Computed values

We ran DD-RSH-CAM on Cs2CdPb (Cmcm) and found that its computed widest gap near the Fermi level is 0.636 eV and its computed gap between filled and empty levels is 0.636 eV.

We ran HSE on ZnAl2SeTe3 (P1) and found that its computed widest gap near the Fermi level is 2.457 eV and its computed gap between filled and empty levels is 2.457 eV.

We ran GGA-PBEsol on Se_i⁰ in Na2CdSiSe4 (I-42m) (32 atoms per supercell) and found that its computed widest gap near the Fermi level is 1.578 eV and its computed gap between filled and empty levels is 1.578 eV.

When Br substituting for Cl in cubic perovskite TlMnCl3 (Pm-3m) (1 in 18) is calculated with HSE, the computed widest gap near the Fermi level is 4.816 eV, the computed gap between filled and empty levels is 4.816 eV, the net spin moment of the cell is 0.000 μB and the largest spin moment on one atom is 4.579 μB.